DFT results

We ran DFT-PBEsol on a (001) slab of orthorhombic KMnO4 (permanganate of potash) (space group No. 62) (3.7-Å-thick slab) and found that its surface energy is 0.12 J/m2.
We ran r2SCAN+D3(BJ) on CaPd$_{4}$P$_{2}$(001) surface (space group P4$_{2}$/mnm) (3.7-Å-thick slab) and found that its surface energy is 1.52 J/m2.
We ran hybrid DFT (HSE06) on Nb$_{2}$Co$_{2}$In(101) surface (space group P4/mbm) (4.2-Å-thick slab) (remark: doubtful: it includes the strain energy of another functional's geometry) and found that its surface energy is 2.18 J/m2.
When the (010) surface of Pt5Cu (space group Cmmm) (11.6 Å film) is calculated with EAM (force field), the surface energy is 2.46 J/m2.
When YZn$_{2}$Ga$_{2}$(100) surface (space group P4/nmm) (8.1-Å-thick slab) is calculated with r2SCAN+SOC (remark: doubtful: it includes the strain energy of another functional's geometry), the surface energy is 1.25 J/m2.
When YAu$_{2}$Ga$_{2}$(100) surface (space group P4/nmm) (10.6-Å-thick slab) is calculated with hybrid DFT (HSE06) (remark: doubtful: it includes the strain energy of another functional's geometry), the surface energy is 1.12 J/m2.
We ran hybrid DFT (HSE06) on Mo$_{5}$Pt$_{4}$(110) surface (space group I4/mmm) (11.8-Å-thick slab) (remark: doubtful: it includes the strain energy of another functional's geometry) and found that its surface energy is 2.26 J/m2.
When AuCu$_{2}$InSn$_{4}$(10$\bar{1}$0) surface (space group P$\bar{3}$m1) (11.3-Å-thick slab) is calculated with DFT-PBEsol, the surface energy is 0.66 J/m2.
When the (11-20) surface of Mn4AlC2As (space group P-6m2) (4.4 Å film) is calculated with DFT (r2SCAN), the surface energy is 1.66 J/m2.
We ran DFT (r2SCAN) on TlFeSe$_{2}$(100) surface (space group C2/m) (15.4-Å-thick slab) (remark: not the ground state; doubtful: it includes the strain energy of another functional's geometry) and found that its surface energy is 0.21 J/m2.
We ran EAM (force field) on ZrAgAl(11$\bar{2}$0) surface (space group P6$_{3}$/mmc) (6.8-Å-thick slab) and found that its surface energy is 1.12 J/m2.
When BaRhB(101) surface (space group P4/nmm) (10.8-Å-thick slab) is calculated with DFT-PBEsol, the surface energy is 0.99 J/m2.
We ran DFT-PBEsol on Rh$_{2}$NiGe(110) surface (space group Fm$\bar{3}$m) (6.2-Å-thick slab) and found that its surface energy is 1.81 J/m2.
When RbGeF$_{2}$Cl(010) surface (space group P2$_{1}$/m) (9.0-Å-thick slab) is calculated with hybrid DFT (HSE06), the surface energy is 0.12 J/m2.
When the (10-10) surface of CoIn8 (space group P-62m) (13.5 Å film) is calculated with PET-OMat-S (machine-learned potential), the surface energy is 0.34 J/m2.
We ran PET-OMat-S (machine-learned potential) on CsAcTe$_{2}$(11$\bar{2}$0) surface (space group R$\bar{3}$m) (4.8-Å-thick slab) and found that its surface energy is 0.29 J/m2.
We ran SevenNet-0 (machine-learned potential) on Ni$_{2}$CuGe$_{4}$(10$\bar{1}$1) surface (space group R$\bar{3}$m) (9.8-Å-thick slab) and found that its surface energy is 0.57 J/m2.
We ran hybrid DFT (HSE06) on the (10-11) surface of V7Co6 (space group R-3m) (8.0 Å film) (remark: doubtful: it includes the strain energy of another functional's geometry) and found that its surface energy is 3.27 J/m2.
We ran hybrid DFT (HSE06) on Rb$_{2}$MoO$_{2}$S$_{2}$(001) surface (space group C2/c) (4.2-Å-thick slab) and found that its surface energy is 0.12 J/m2.
We ran DFT-PBEsol on ordered PbSe$_{0.5}$Te$_{0.5}$(100) surface (space group Pmmn) (17.7-Å-thick slab) (remark: doubtful) and found that its surface energy is 0.31 J/m2.
When the (001) surface of YbPdZn (space group Pnma) (15.6 Å film) is calculated with N12 (remark: doubtful: it includes the strain energy of another functional's geometry), the surface energy is 1.17 J/m2.
When the (101) surface of Fe2PtPdNi2 (space group P4/mmm) (10.2 Å film) is calculated with EAM (force field), the surface energy is 2.06 J/m2.
When Cs$_{2}$RbGaF$_{6}$(110) surface (space group Fm$\bar{3}$m) (9.7-Å-thick slab) is calculated with r2SCAN+rVV10+SOC (remark: doubtful: it includes the strain energy of another functional's geometry), the surface energy is 0.46 J/m2.
We ran HSEsol+SOC on HfZrMoZn(110) surface (space group F$\bar{4}$3m) (4.7-Å-thick slab) (remark: doubtful: it includes the strain energy of another functional's geometry) and found that its surface energy is 2.09 J/m2.
We ran hybrid DFT (HSE06) on the (100) surface of PuOF (space group P4/nmm) (9.8 Å film) (remark: doubtful: it includes the strain energy of another functional's geometry) and found that its surface energy is 0.59 J/m2.
When the (100) surface of ThNiSi (space group I41md) (8.1 Å film) is calculated with SevenNet-0 (machine-learned potential), the surface energy is 1.42 J/m2.
When Ti$_{6}$ZnTe$_{2}$(10$\bar{1}$0) surface (space group P$\bar{6}$2m) (18.3-Å-thick slab) is calculated with hybrid DFT (HSE06) (remark: doubtful: it includes the strain energy of another functional's geometry), the surface energy is 1.46 J/m2.
When the (100) surface of BaNbRhAs2 (space group I-4m2) (10.2 Å film) is calculated with hybrid DFT (HSE06) (remark: doubtful: it includes the strain energy of another functional's geometry), the surface energy is 1.23 J/m2.
We ran SevenNet-l3i5 (machine-learned potential) on CrNiP(001) surface (space group Pnma) (10.0-Å-thick slab) (remark: not the ground state) and found that its surface energy is 1.66 J/m2.
We ran DFT (r2SCAN) on Sr$_{2}$SnSb$_{2}$(100) surface (space group P4/mbm) (8.2-Å-thick slab) and found that its surface energy is 0.49 J/m2.
When Ta$_{11}$W(010) surface (space group Cmmm) (13.9-Å-thick slab) is calculated with r2SCAN+SOC (remark: doubtful: it includes the strain energy of another functional's geometry), the surface energy is 2.62 J/m2.
When the (110) surface of WMo2Cr (space group P4mm) (8.7 Å film) is calculated with DFT-PBEsol, the surface energy is 3.21 J/m2.